V(Ti)^0 in TiCuAl2 in P4/mmm (32-atom supercell) was studied in PBEsol, where its density of states N(E) averaged over approximately E_F ± 0.4 eV equals 0.483 states/eV per atom.
Within r²SCAN+D3(BJ), B substituting for C in CuC2N2S2 in P-1 (25% B) (remark: doubtful: the average over energy may be far from the value at the Fermi level itself, and can even change the other way) is found to have a density of states N(E) averaged over approximately E_F ± 0.4 eV of 0.287 states/eV per atom.
Ti(Nb)^0 in NbTiS4 in P-6m2 (24-atom supercell) was studied in PBE, where its density of states N(E) averaged over approximately E_F ± 0.4 eV equals 0.500 states/eV per atom.
V(Si)^0 (site 4 of 7) in Ta2W2GeSi7 in Imm2 (24-atom supercell) was studied in TPSS, where its density of states N(E) averaged over approximately E_F ± 0.4 eV equals 0.375 states/eV per atom.
Within vdW-DF-C09, C(N) (site 2 of 3) in HfNb5N6 in P-6m2 (5.56% C doping) is found to have a density of states N(E) averaged over approximately E_F ± 0.4 eV of 0.245 states/eV per atom.
Within PBEsol, V(Ti)^0 in Hf3TiN4 in Pm-3m (32-atom supercell) is found to have a density of states N(E) averaged over approximately E_F ± 0.4 eV of 0.349 states/eV per atom.
Within PBEsol, Sn(Ti) in TiMoN2 in P-3m1 (1/9 substitution) is found to have a density of states N(E) averaged over approximately E_F ± 0.4 eV of 0.357 states/eV per atom.
Within rev-vdW-DF2, Hf4CN3 in Cmmm is found to have a density of states N(E) averaged over approximately E_F ± 0.4 eV of 0.253 states/eV per atom.
P(Te) in PtSeTe in P3m1 (1/9 substitution) was studied in PBEsol, where its density of states N(E) averaged over approximately E_F ± 0.4 eV equals 0.307 states/eV per atom.
Within PBE, Pd11AuAl18 in P31m is found to have a density of states N(E) averaged over approximately E_F ± 0.4 eV of 0.236 states/eV per atom.
Within revPBE, delafossite PtCoO2 is found to have a density of states N(E) averaged over approximately E_F ± 0.4 eV of 0.217 states/eV per atom.
Within r2SCAN, Al(Ge) (site 2 of 2) in CdGeAs2 in Amm2 (1/8 substitution) is found to have a density of states N(E) averaged over approximately E_F ± 0.4 eV of 0.259 states/eV per atom.
S(Se) in Cu2TlSe2 in I4/mmm (10% S doping) was studied in PBEsol, where its density of states N(E) averaged over approximately E_F ± 0.4 eV equals 0.461 states/eV per atom.
Within PBEsol, Pb(Cd) in hcp Cd (+2% biaxial strain in the (0001) plane, 1/36 doping) is found to have a density of states N(E) averaged over approximately E_F ± 0.4 eV of 0.386 states/eV per atom.
Ti2BiAlO6 in R3 was studied in optB86b-vdW+U, where its density of states N(E) averaged over approximately E_F ± 0.4 eV equals 0.334 states/eV per atom, its spin polarization ratio near the Fermi energy equals 43.22 % and its highest spin moment of any atom equals 0.844 μB.
Within PBE, Re(Mo) in MoGeSi in I4mm (1/9 substitution) is found to have a density of states N(E) averaged over approximately E_F ± 0.4 eV of 0.187 states/eV per atom.
ZrTiTe4 in P2/m was studied in PBE, where its density of states N(E) averaged over approximately E_F ± 0.4 eV equals 0.430 states/eV per atom.
Within rev-vdW-DF2, N(S) (site 4 of 4) in PtSSe in P3m1 (8.33% N doping) is found to have a density of states N(E) averaged over approximately E_F ± 0.4 eV of 0.199 states/eV per atom.
As(Te) in InGaTe2 in R-3m (7.14% As doping) was studied in r2SCAN, where its density of states N(E) averaged over approximately E_F ± 0.4 eV equals 0.380 states/eV per atom.
In2AsN in P4/mmm was studied in PBE (remark: doubtful), where its density of states N(E) averaged over approximately E_F ± 0.4 eV equals 0.381 states/eV per atom.
Within LDA, V(Ta)^0 (site 2 of 2) in Ta3NbSe8 in P-6m2 (36-atom supercell) is found to have a density of states N(E) averaged over approximately E_F ± 0.4 eV of 0.558 states/eV per atom.
A neutral Mo-on-Nb antisite in MoNbSe4 in P-6m2 (24-atom cell) was studied in GFN1-xTB (tight binding) (remark: doubtful: it relaxed to a cell whose proportions differ from the given one's by over 8%), where its density of states N(E) averaged over approximately E_F ± 0.4 eV equals 0.429 states/eV per atom.
Si4Ge3Sn in P3m1 was studied in GFN1-xTB (tight binding), where its density of states N(E) averaged over approximately E_F ± 0.4 eV equals 0.144 states/eV per atom.
Within MS2, Fe4Co in R-3m is found to have a density of states N(E) averaged over approximately E_F ± 0.4 eV of 0.596 states/eV per atom, a spin polarization ratio near the Fermi energy of -10.35 % and a highest spin moment of any atom of 2.675 μB.
Sb(Ge) (next to 4 Ge) in SnGe3 in R3m (in-plane biaxial strain of +0.5%, (0001) orientation (pseudocubic {111}), 1-in-21 substitution) was studied in PBEsol, where its density of states N(E) averaged over approximately E_F ± 0.4 eV equals 0.146 states/eV per atom.
Within PBE, Ti2GaAs3 in P-6m2 is found to have a density of states N(E) averaged over approximately E_F ± 0.4 eV of 0.502 states/eV per atom.
V(Mo)^0 (site 2 of 2) in Ta2Mo2SSe7 in P3m1 (36-atom supercell) was studied in PBE+D3(BJ), where its density of states N(E) averaged over approximately E_F ± 0.4 eV equals 0.615 states/eV per atom.
Within vdW-DF-cx, Zr2WTiSe8 in P2/m is found to have a density of states N(E) averaged over approximately E_F ± 0.4 eV of 0.477 states/eV per atom.
Sb(Si) (next to 2 Ge, 1 Ir and 5 Ni) in IrNi3GeSi3 in Pm (8.33% Sb doping) was studied in r²SCAN+rVV10, where its density of states N(E) averaged over approximately E_F ± 0.4 eV equals 0.278 states/eV per atom.
H(i)^0 in Si3C in P3m1 (36-atom supercell) was studied in GFN1-xTB (tight binding), where its density of states N(E) averaged over approximately E_F ± 0.4 eV equals 0.147 states/eV per atom.
Within GFN1-xTB (tight binding), CSi4 in P1 is found to have a density of states N(E) averaged over approximately E_F ± 0.4 eV of 0.063 states/eV per atom.
Within PBEsol, a sheet of SnPtSe4 (remark: doubtful: the average over energy may be far from the value at the Fermi level itself, and can even change the other way) is found to have a density of states N(E) averaged over approximately E_F ± 0.4 eV of 0.043 states/eV per atom.